Q: What does r²SCAN+rVV10 give for the (102) surface of MgZnTe2 (space group I-42d)?
A: The ionization potential is 5.73 eV.

Q: What does r²SCAN give for the (100) facet of HfMoO5 (space group C2/c)?
A: The ionization potential is 7.52 eV.

Task: estimate the r²SCAN result for the (103) surface of ThMo2O8 (space group I4/m).
Answer: ionization potential 8.87 eV

Task: estimate the r²SCAN+rVV10 result for the (11-1) facet of monoclinic hafnium oxide (space group P2_1/c).
Answer: ionization potential 6.85 eV

Task: estimate the r²SCAN+rVV10 result for the (01-12) surface of NaMo2(PO4)3 (space group R-3c).
Answer: ionization potential 5.70 eV

Q: What does r²SCAN+rVV10 give for the (001) facet of anti-K2NiF4-type Ca4Bi2O?
A: The ionization potential is 3.75 eV.

Task: estimate the r²SCAN+rVV10 result for the (010) surface of VO2F (space group Pcca).
Answer: ionization potential 8.79 eV

Q: What does r²SCAN+rVV10 give for the (102) facet of AgCuIn2Te4 (space group I-42m)?
A: The ionization potential is 5.04 eV.

Task: estimate the r²SCAN+rVV10 result for the (001) facet of Sc4Hf9S24 (space group C2/m).
Answer: ionization potential 6.05 eV

Task: estimate the r²SCAN result for the (100) facet of cubic perovskite rubidium tantalate.
Answer: ionization potential 4.16 eV

Task: estimate the r²SCAN result for the (010) facet of lutetium molybdate (space group C2/c).
Answer: ionization potential 8.19 eV

Task: estimate the r²SCAN result for the (001) surface of BaTi4O9 (space group Pmmn).
Answer: ionization potential 7.40 eV

Q: What does r²SCAN give for the (110) facet of beryllium tungstate (space group Pm-3n)?
A: The ionization potential is 8.03 eV.

Q: What does r²SCAN+rVV10 give for the (0001) surface of MoSi2N4 (space group P63/mmc)?
A: The ionization potential is 5.40 eV.

Q: What does r²SCAN+rVV10 give for the (001) facet of Cd4S3Cl2 (space group I-4m2)?
A: The ionization potential is 7.36 eV.

Task: estimate the r²SCAN+rVV10 result for the (0001) facet of Si5C5H2 (space group P-3m1).
Answer: ionization potential 6.25 eV

Q: What does r²SCAN+rVV10 give for the (100) facet of lithium gallate (space group I4_1/amd)?
A: The ionization potential is 6.06 eV.

Task: estimate the r²SCAN+rVV10 result for the (100) facet of La6CuW2O13Cl5 (space group P-1).
Answer: ionization potential 5.32 eV

Task: estimate the r²SCAN+rVV10 result for the (001) facet of AgPbBiO2Te (space group P4/nmm).
Answer: ionization potential 2.88 eV

Q: What does r²SCAN+rVV10 give for the (100) facet of Ge(SeO3)2 (space group Pa-3)?
A: The ionization potential is 8.25 eV.

Q: What does r²SCAN give for the (11-22) facet of GdHS (space group P-6m2)?
A: The ionization potential is 5.09 eV.

Task: estimate the r²SCAN result for the (121) facet of yttrium orthoaluminate perovskite.
Answer: ionization potential 6.65 eV

Q: What does r²SCAN+rVV10 give for the (001) facet of Ba4As2Te (space group Pnma)?
A: The ionization potential is 2.19 eV.

Task: estimate the r²SCAN result for the (110) facet of SrSiAs2 (space group I-42d).
Answer: ionization potential 4.11 eV